Calculated properties

ωB97M-V/SMD//B3LYP-D4 predicts that the aqueous cleavage of the Si-O bond of Si(CH3)(OH)2-OSiH3 (a cluster model of a low-k organosilicate) by H3PO4 (2 further explicit waters, etchant at 1 mol/L, associative path) (remark: this method missed its lab check) has a reactant complex (RC) electronic energy relative to infinitely separated reactants of -46.4 kJ/mol, an electronic energy of the first saddle point (Si–O bond formation) measured from the separated reactants of 13.9 kJ/mol, a ΔE$_{elec}$ of the intermediate (adduct) vs. separated reactants of -7.4 kJ/mol, a ΔE‡_elec (separated reactants → TS2, Si–O bond rupture, 3 × H transfer) of 25.8 kJ/mol and a ΔE$_{elec}$ of the product complex vs. separated reactants of -39.6 kJ/mol.
r2SCAN molecular dynamics gives one impact of a neutral 25 eV Kr atom on pristine ruthenium (0001) surface (incidence: normal, impact parameters: 0.77 Å (first-layer Ru) and 1.30 Å (Ru, 2.0 Å deep), slab temperature: 0 K, depth origin: topmost host atom, positive downward) (remark: one trajectory, not a mean) a slab KE at t = 219.3 fs of 7.35 eV and a slab KE at t = 556.2 fs of 5.87 eV.
hybrid DFT (HSE06) predicts that As-site Br in CuAu-ordered GaAlAs$_{2}$ (ordered phase of the alloy) has a charge-state transition level (0/2+) referenced to the VBM of 1.46 eV and a charge-state transition level (0/2+) under the CBM of 0.39 eV.
r2SCAN+rVV10 with HSE06 band edges predicts that Sb-site H in cubic Al$_{4}$Sb$_{3}$As in P-43m (ordered phase of the alloy) (remark: spin-orbit coupling matters here, and is left out) has a charge-state transition level (0/2+) referenced to the VBM of 0.31 eV and a charge-state transition level (0/2+) under the CBM of 1.11 eV.
harmonic transition-state theory on r2SCAN+rVV10//rev-vdW-DF2 gives the elementary step (CH3)2NNH2* → N(CH3)2* + NH2* on the Mo(110) surface precovered by acetylacetonate (2.3 per nm²) (1.75 nm² cell, acac: acetylacetonate) (remark: the same calculation in rev-vdW-DF2 missed its lab check on clean surfaces' barriers; the layer has a lower arrangement that the search missed; any barrier to entering the layer is left out; may be too fast, as any rise to the separated fragments isn't counted) a log10 γ (reaction probability per gas-phase collision with the surface, no blocking by the layer, 300 °C) of 0.0.
DFT (r2SCAN) gives an ordered substitutional alloy with Ca occupying 1/16 of the Cu sites in Cu in Fm-3m (charge-neutral Cu$_{15}$Ca supercell (Im-3m) under uniaxial tensile stress along [110]) an ε$_{trans}$ along [001] at ε$_{axial}$ = +7.5% of -7.4 % and an ε$_{trans}$ along [001] at ε$_{axial}$ = +10% of -10.6 %.
r2SCAN+rVV10 gives the reaction N(surface) + 3/2 F2(g) → 3 F(surface) + 1/2 N2(g) on initially bare NbN(100), after replacing 2.6 N per nm² by 3 F each (0.78 nm² cell) (remark: not checked against measurements) an average ΔE of reaction over the coverage range from zero to the present coverage of -11.24 eV.
HISS gives Ru on In's site in bixbyite In2O3 in Ia-3 (on the In site with 6 O neighbours at a mean 2.18 Å, net spin 2 μB at charge +1 and 1 μB at charge 0) (remark: the carrier changes its orbital on the way; a real capture probably passes through an excited state; the host also self-traps holes; from an extrapolated curve; such barriers missed their lab check, and real ones can be far lower) a classical hole-capture energy barrier from the crossing of the configuration-coordinate curves, initial charge 0 of 1.08 eV.
PBEsol on HSE06 geometries gives Al on Mg's site next to Sc on Mg's site in MgO in Fm-3m (charge +1, spin 1/2, about C2v symmetry) a total spin population on the Al atoms of 0.01 electrons, a total spin population on the Mg atoms of 0.29 electrons, a total spin population on the O atoms of 0.30 electrons and a total spin population on the Sc atoms of 0.40 electrons.
DD-PBE0 on HSE06 geometries predicts that the Sr-vacancy pair (Sr$_{La}$–Va$_{O}$) in hexagonal La$_{2}$O$_{3}$ (charge 0, spin 1/2, on the O site with 6 La at a mean 2.73 Å, about Cs symmetry, nucleus: O with 4 La at 2.30 to 2.45 Å, 2.3 Å from the atom with the most spin) has a ¹⁷O hyperfine coupling (A$_{xx}$ + A$_{yy}$ + A$_{zz}$)/3 of -4.79 MHz, an anisotropic ¹⁷O hyperfine coupling constant b (A∥ = a + 2b) of -0.71 MHz, a nuclear quadrupole coupling constant of ¹⁷O of -0.48 MHz and a net spin within the atom's Voronoi cell of 0.005 electrons.
G0W0@ωB97X-D3(BJ)//ωB97X-D3(BJ) predicts that gaseous CuCp(NCMe) (name: (acetonitrile)(cyclopentadienyl)copper) (remark: not checked against measurements) has an E$_{B}$ of occupied level 13 (numbered from the HOMO, degenerate levels grouped) of 18.4 eV, an E$_{B}$ of occupied level 14 (numbered from the HOMO, degenerate levels grouped) of 21.3 eV, an E$_{B}$ of occupied level 15 (numbered from the HOMO, degenerate levels grouped) of 25.7 eV and an E$_{B}$ of occupied level 16 (numbered from the HOMO, degenerate levels grouped) of 29.9 eV.
hybrid DFT (HSE06) gives the Lu-Li pair (Lu$_{Hf}$–Li$_{i}$) in monoclinic HfO$_{2}$ (charge +1, spin 1/2, about C1 symmetry, nucleus: O with 1 Li at 1.80 Å, 2 Hf at 2.05 to 2.16 Å and 1 Lu at 2.21 Å, 2.82 Å from the atom with the most spin) a smallest-magnitude principal value of the ¹⁷O hyperfine tensor of -2.27 MHz, a ¹⁷O principal hyperfine coupling constant (middle by magnitude) of -2.50 MHz, a largest-magnitude principal value of the ¹⁷O hyperfine tensor of -24.5 MHz and a core spin-polarisation contribution to A$_{iso}$(¹⁷O) of 6.04 MHz.
r2SCAN with HSE06 band edges gives Hf-site Mn in HfZrO$_{4}$ in P-1 (ordered phase of the alloy) (remark: this method missed its lab check on levels) a zero-phonon line energy E$_{ZPL}$ for capture of a hole by the defect with charge -2 of 3.01 eV, a reorganization energy for hole capture by the q = -2 defect of 1.18 eV, a mean phonon energy E$_{ph}$ for capture of a hole by the -2 charge state of 58 meV, a lower bound on the electron–phonon coupling strength (Huang–Rhys S) for hole capture at defect charge -2 of 20.3, a classical barrier height E$_{b}$ for nonradiative h⁺ capture at q = -2 of 0.72 eV and a spectral width of the emission at room temperature (h⁺ capture, initial q = -2) of 0.68 eV.
rev-vdW-DF2 gives an ordered monolayer of the sulfonic acid C12H26O3S (R-SO3H → RSO3* + ½ H2, R = dodecyl) on pristine (111) facet of Au (4.58 × 10¹⁴ molecules/cm², 1 per cell) (remark: not checked against measurements; without the herringbone reconstruction) a ΔE$_{rxn}$ per molecule (vs uncoated surface + gas, negative if favourable) of -1.07 eV, a grafting energy per unit area from the vapour onto the ungrafted surface (negative = favourable) of -4.9 eV/nm² and a bare-substrate work function of 5.44 eV.
PBEsol on HSE06 geometries gives Ga-site Au in beta-Ga$_{2}$O$_{3}$ in C2/m (charge +1, spin 1/2, on the Ga site with 6 O at a mean 2.00 Å, about C1 symmetry, nucleus: O with 2 Ga at 1.84 to 1.93 Å and 1 Au at 2.18 Å, 2.18 Å from the atom with the most spin) a ¹⁷O hyperfine coupling (A$_{xx}$ + A$_{yy}$ + A$_{zz}$)/3 of -75.1 MHz, an anisotropic ¹⁷O hyperfine coupling constant b (A∥ = a + 2b) of -41.3 MHz, a nuclear quadrupole coupling constant of ¹⁷O of 6.19 MHz and a net spin within the atom's Voronoi cell of 0.261 electrons.
DFT (r2SCAN) gives Mo on Si's site in 3C-SiC in F-43m (net spin 0 μB at charge +2 and 1 μB at charge +1) (remark: from an extrapolated curve; such barriers missed their lab check, and real ones can be far lower) a classical barrier for electron capture at charge state +2 (configuration-coordinate diagram) of 0.91 eV.
HSE06 on r2SCAN+rVV10 geometries gives La-doped tetragonal HfO$_{2}$ (P42/nmc) with 12.5% cation-site substitution, 3.12% of O sites vacant for charge compensation, and clustered dopants on neighbouring sites (no applied stress or strain, modeled with a Hf$_{28}$La$_{4}$O$_{62}$ cell) (remark: not checked against measurements; the polar phase is strongly distorted; the tetragonal cell is distorted, and is tetragonal only on average) a highest occupied electronic level measured from that of the polar Pca2_1 structure, with energies lined up at the anions of 0.03 eV and a ΔE$_{C}$ relative to the polar Pca21 phase (aligned at the anions) of -0.02 eV.
PBEsol on r2SCAN geometries gives Sc migration by the vacancy mechanism in HfB2 in P6/mmm (on Hf's site, paired with a vacancy of Hf) (remark: not checked against measurements; may not be converged with the cell's size) a solute–vacancy binding energy (positive = attractive) of -0.20 eV.
DD-PBE0 on r2SCAN geometries predicts that an extra Al atom in amorphous GeSe (Fermi level at mid-gap) (remark: not checked against measurements; a learned potential made the glass) has a stable charge state q of 1 e.
DFT (r2SCAN) predicts that an O atom (bonded to 5 In; 3.02 Å from the defect) at interstitial H (charge -1; as a hydroxyl; nearest metals Ga at 2.6 Å, In at 2.7 Å, In at 2.7 Å, In at 2.8 Å and Ga at 3.0 Å) in a-InGaO (In:Ga = 2:1) (remark: not checked against measurements; a learned potential made the glass; it may ionize in a larger cell; metals trap two of the electrons, and in HSE06 such forms are almost never as stable as charge +1; without the cell's charged background, about 0.2 eV higher per unit of positive charge; with the core hole its sign may differ) has an O 1s binding energy shift without final-state effects, relative to the O average in the defect-free film of 0.10 eV and an initial-state chemical shift of the O 1s XPS binding energy from the same atom's defect-free value of -0.05 eV.
HSE06-D3(BJ)//r2SCAN+rVV10 predicts that the etch step (*O)2SiF2 + HF(g) + HF(g) → (*O)SiF3 + *OH + HF(g) (HF breaking the Si-O back bond, with a second HF as the proton's relay; once the site has reacted with 1 HF) on α-cristobalite SiO$_{2}$ (101) slab, NH$_{2}$ coverage 4.9 nm⁻² (periodic slab with a lateral area of 1.63 nm²) (remark: the surface is metastable, as it has a lower form) has a theoretical gap between the highest occupied and lowest unoccupied levels of the thin slab before reaction, including surface states of 6.05 eV, an energy of the highest occupied state of the initial slab, referenced to vacuum of -6.88 eV, an energy of the lowest unoccupied state of the initial slab, referenced to vacuum of -0.83 eV, a theoretical HOMO–LUMO gap of the thin slab after the step (including surface states, any gaseous product removed) of 5.89 eV, a vacuum-aligned highest occupied level of the product slab, free of gaseous products of -6.75 eV and an E$_{LUMO}$ − E$_{vac}$ of the slab (after the step, any gaseous product desorbed) of -0.86 eV.
DFT (PBEsol) predicts that a single W adatom on two layers of pseudomorphic Cu on W(110) (remark: the same calculation in r2SCAN+rVV10 missed its lab check on metal adatoms; the adatom is metastable, as it's lower once it enters or rearranges the surface; the adatom is partly embedded, or the surface buckles under it; functionals disagree on its spin; the added element's arrangement is assumed) has an atomic adsorption energy with respect to the isolated atom (negative means binding) of -6.083 eV.
harmonic transition-state theory on RPBE//rev-vdW-DF2 predicts that the reaction SiH4* + F* → SiH3* + HF* on Ir(211) precovered with 12.8 F per nm² (1.09 nm² cell) (remark: the layer rearranges into a higher form than its reference, and a lower one may exist; an adsorbed state may be short-lived; a pose with a barely broken bond is lower; the products may have a lower form, or attract) has a log10 of the site-normalized backward rate constant in s⁻¹ at unit coverages, 300 °C of -1.1.
optB86b-vdW on r2SCAN geometries gives ruthenium impurity atoms dissolved in orthorhombic Ni$_{2}$Si in Pnma (chemical potentials bounded by the elemental phases or spontaneous vacancy formation, competing compounds not considered) (remark: the same calculation in r2SCAN missed its lab check) an equilibrium E$_{a}$ for Ni-vacancy-assisted diffusion from the ground-state site, Ni-rich of 2.50 eV and a Q (V_Ni mechanism, equilibrium, Si-rich, from the most stable site) of 1.69 eV.
r2SCAN+rVV10 predicts that a single Zr atom adsorbed at an A-type, square-microfaceted step of Ni(111) (remark: this method missed its lab check on metal adatoms) has an adsorption energy at the step foot, relative to the free atom (negative = bound) of -7.138 eV.
r2SCAN+rVV10 predicts that an individual Cu adatom on Ag(111) at +1.5% (tensile) in-plane biaxial strain has a shortest distance to an Ag atom at the most stable adsorption site of 2.52 Å, an adatom height at the lowest-energy site, relative to the outermost atom of the clean surface of 1.83 Å, a Bader charge in the ground-state adsorption site of 0.04 e, an absolute Hirshfeld spin moment of the adatom at its most stable site of 0.00 μB and an energy cost of moving from the fcc to the hcp hollow of 0.010 eV.
r2SCAN+rVV10 gives one Ne atom in amorphous Zr2Al2O7 (at one cell's lowest site, centred 2.26 Å from the nearest atom of the undisturbed glass, closest contact Ne to O 2.45 Å) (remark: not checked against measurements; a learned potential made the glass) an E(host + dissolved gas) − E(host) − E(free gas) of 0.27 eV and a zero-point energy (ZPE) contribution to the energy of solution of 0.03 eV.
harmonic transition-state theory on r2SCAN+rVV10//rev-vdW-DF2 gives the surface reaction cyclo[C(O)CCHCHCHCCHCH](a) → CHCHCCHCHCHCCO(a) on the Rh(100) facet (remark: the same calculation in rev-vdW-DF2 missed its lab check on barriers) a log10 of the forward rate constant in s⁻¹ at 200 °C of 4.1, a log10 of the forward rate constant in s⁻¹ at 300 °C of 5.8, a log10 of the forward rate constant in s⁻¹ at 400 °C of 6.9 and a log10(k_−1/s⁻¹), reverse step, T = 300 °C of -5.8.
ωB97X-D3(BJ) predicts that gaseous NbCl4(OtBu)⁺ (doublet, cation of: (tert-butoxo)tetrachloroniobium) (remark: the ion is at best metastable) has a Hirshfeld charge on Nb of 0.83 e, a least positive Hirshfeld charge at a single Cl center of -0.06 e, a maximum Hirshfeld partial charge among the Cl atoms of 0.04 e, a Hirshfeld (stockholder) charge of the t-butoxy moiety of 0.22 e, a Hirshfeld spin on Nb of 0.01 and a lowest Hirshfeld spin population on a single Cl atom of 0.00.
rev-vdW-DF2 gives an ordered monolayer of the carboxylic acid C19H38O2 (R-COOH → RCOO* + H*, R = octadecyl, H* on a surface anion) on bare wurtzite ZnO(10-10) (2.98 molecules per nm², 1 per cell) (remark: this kind of calculation missed its lab check) a z$_{max}$(molecules) − z$_{max}$(uncoated surface), excluding H atoms of 14.5 Å.
ωB97M-V/SMD//B3LYP-D4 predicts that hydrolytic cleavage of the silicon–nitrogen bond of the SiCN model compound SiF$_{3}$-NHSi(CH$_{3}$)$_{3}$ facilitated by aqueous H$_{3}$PO$_{4}$ (extra explicit waters: 3, etchant: 1 M, mechanism: associative, path: alternative to the lowest found) (remark: this method missed its lab check; ωB97M-V's Si-N barriers are far below those from measured etch rates) has a ΔG‡ at 25 °C (maximum rise in G from the reactants or any prior minimum) of 60.3 kJ/mol.
LDA on r2SCAN+rVV10 geometries predicts that the short-circuited Fe/PbTiO$_{3}$/Fe heterostructure (tetragonal P4mm film, all layers (001)-oriented) (thickness 17 cation planes, terminated by PbO, body-centered cubic iron strained to match the ferroelectric, abrupt junctions, single-domain state) (remark: the same calculation in r2SCAN+rVV10 missed its lab check; carriers spilled into the film in r2SCAN+rVV10, so barriers and fields reflect a pinned band edge, not the interface; electrons in the film probably pin an interface's barrier; includes any change in the interface's bonding) has an n-type Schottky barrier for P away from the electrode relative to P toward it of 0.56 eV.